Calculations on ZrNiRu2B2 [Cmmm] with r2SCAN yield a formation energy ΔEcp relative to the most competing phases of -11 meV per atom and a density of states at the Fermi energy of 0.43 per eV per atom.
With r2SCAN, we obtain for FeRhF6 [R-3, No. 148] a formation energy ΔEcp relative to the most competing phases of 19 meV per atom.